[r²SCAN+rVV10] hydroxylated monoclinic HfO2(-111), with 2.3 terminal OH and 2.3 bridging OH per nm², gain peak (mostly the scissor of CH2 bonded to C and Si) in the infrared difference spectrum (after less before, reacting groups only, field normal to the surface, 20 cm-1 line width) of the step O-H* + Si(nPr)Cl3 → O-Si(nPr)Cl2* + HCl, 1.3 nm² cell (remark: not checked against measurements; the product may have lower forms): infrared intensity gained (per cell, as that of one line of the same height) = 1.6 km/mol
[r²SCAN on HSE06 geometries] diamond-cubic Ge (Fd-3m), C on Ge's site next to S on Ge's site, at the measured lattice, charge +1, spin 1/2, about C3v symmetry, nucleus: Ge with 4 Ge at 2.45 Å, 7.49 Å from the atom with the most spin, mean of 3 alike: net spin on the atom (in its Voronoi cell) = 0.006 electrons
[PBEsol on rescaled r²SCAN geometries] cubic platinum dialuminide (PtAl2) (Fm-3m, No. 225), unsupported 1.88-nm-thick nanosheet with (110) faces, made, 9-layer slab at 300 K, current in the [001] direction (remark: not checked against measurements): ballistic conductance per width = 18.0 G₀/nm, ballistic conductance per cross-sectional area = 0.742 ×10¹⁵ S/m², ratio to the bulk's ballistic conductance per area = 0.805, ratio to the bulk's conductivity (at the same constant relaxation time) = 0.584
[r2SCAN meta-GGA] rutile GeO2 (P42/mnm) with a 6.25% Sb fraction on the Ge sublattice (2.2×10²¹ cm⁻³), periodic neutral impurities, r2SCAN lattice of the undoped host (remark: the same calculation in HSE06 missed its lab check): change from spin-orbit coupling in the optical effective mass (undoped host with as many electrons in rigid bands) = 0.0 %
[rev-vdW-DF2] α-cristobalite SiO2(101) surface with 4.9 single silanol groups per nm², band of the O-H stretch of weakly hydrogen-bonded OH bonded to Si (the lower in wavenumber of 2 such; one mode per cell) at the reacting site before the step O-H* + Hf(MeCp)2Me(OMe) → O-Hf(MeCp)Me(OMe)* + MeCpH, in-plane cell area of 1.6 nm² (remark: not checked against measurements): infrared intensity (per cell, field normal to the surface) = 17 km/mol
[r2SCAN meta-GGA] cubic yttria (Ia-3, No. 206), yttrium vacancy, yttrium site having 6 oxygen neighbours, mean distance 2.28 Å, excess of spin-up over spin-down worth 0 μB at charge -1 and 1 μB at charge -2, charge -2 relaxed to a metastable form (remark: one charge is never the lowest (negative U); one vibration describes it poorly; from an extrapolated curve; such values missed their lab check): Huang Rhys factor (charge -1, from the geometry of charge -2) = 11, Huang Rhys factor (charge -2, from the geometry of charge -1) = 110
[r²SCAN+rVV10] bare GaAs(110) slab, etch step *AsH + HF(g) → F (on 1 Ga) + *AsH-H (HF splitting its H-F bond; once the site has reacted with 1 HF), simulation cell of 1.35 nm² (remark: not checked against measurements; other bonds change too): energy of the same dissociation (from the separated reactants to its lowest product found, which may be bonded otherwise than in the equation) = -0.15 eV
[HISS] H at an interstitial site near the interface between (001)-oriented silicon and its SiO2 overlayer in model 2, within amorphous SiO2, 3.9 Å off interface 1, attached to 1 H in charge state q = +1, to 1 H in charge state q = -1 (remark: one site in one model; its rebonding leaves an atom further out short of a bond; the defect moves or rebonds away from this site; the same calculation in HSE06 missed its lab check): effective correlation energy U (charge 0) = 0.86 eV
[RPBE at r²SCAN's lattice] α-tin monoxide, interstitial hydrogen atom complexed with the tin vacancy, charge -1, C1 but nearly Cs symmetry, local vibrational mode: the highest of 3, mainly a stretch of O-H: harmonic wavenumber = 3571 cm-1
[harmonic transition-state theory on RPBE//rev-vdW-DF2] the reaction Ni(tmeda)Cl2* → Ni(CH3N(CH2)CH2CH2N(CH3)CH3)Cl2* + H* on Al/Ni-terminated NiAl(110) precovered with 3.0 CH3CH(CH2)CH3 per nm², 1.64 nm² cell, tmeda: tetramethylethylenediamine (remark: the barrier may be far too high, as the path may not begin at the reactant's lowest pose; the barrier may be too low, as DFT didn't follow the whole path; may be too fast, as any rise to the separated fragments isn't counted; may be bound too weakly, as this method favours another spin): log10 of the reaction probability per collision from the gas (300 °C, if the layer doesn't block it) = -38.5
[transition-state theory with Eckart tunneling on ωB97M-V//ωB97X-D3(BJ)] gas-phase HF activation by PtCl2(CO)2 through oxidative addition to yield PtHCl2F(CO)2 (remark: this method missed its lab check on rates; a far lower saddle may exist; may be far slower at low pressure): log10 of the rate constant in cm³ molecule⁻¹ s⁻¹ (100 °C, high-pressure limit) = -54.7, log10 of the rate constant in cm³ molecule⁻¹ s⁻¹ (200 °C, high-pressure limit) = -45.9, log10 of the rate constant in cm³ molecule⁻¹ s⁻¹ (300 °C, high-pressure limit) = -40.1, log10 of the rate constant in cm³ molecule⁻¹ s⁻¹ (400 °C, high-pressure limit) = -36.0
[ωB97M-V/C-PCM//B3LYP-D4] cleavage of the Zr–O bond by aqueous HF2⁻ in the Zr(OH)3-OZr(OH)3 cluster model of ZrO2, 1 M etchant, no further explicit water, pathway beginning with the metal binding the incoming group (remark: this method missed its lab check; includes the metal's uptake of water; the metal may hold too few waters; with so few waters the separated reactants lie too high, so the etchant seems too reactive; forms with a further bridge, which can be much lower, were left out): Gibbs energy of the third intermediate relative to the separated reactants (with the bond whole and a new group other than water on the metal, 25 °C) = -136.2 kJ/mol, Gibbs energy of the fourth transition state relative to the separated reactants (Zr-O breaks, 25 °C) = -70.1 kJ/mol, Gibbs energy of the product complex relative to the separated reactants (25 °C) = -78.1 kJ/mol